First-principles data

Formula  Symmetry  System  Theory  Remark  Result
CaPS3  R-3  neutral P-on-S antisite, 40-atom cell, from the pure elements  HSE06+D3(BJ)  doubtful: it includes the strain energy of another functional's geometry  formation enthalpy 2.9 eV
LiMgInO3 (0 1 0)  Imm2  10.7 Å thick film  r2SCAN meta-GGA  -  electron affinity (EA) 2.7 eV
Ca2RhN2  I4/mmm  -  r2SCAN meta-GGA  -  lattice parameter a 3.582 Å; cell parameter along the c axis 12.31 Å; theoretical density 4.437 g/cm3; ⟨d_NN⟩ 2.091 Å; minimum interatomic distance 1.857 Å
CsTbS2  R-3m  (11-20) surface, 4.1 Å film  SevenNet-l3i5 (machine-learned potential)  -  γ_surf 0.3 J m-2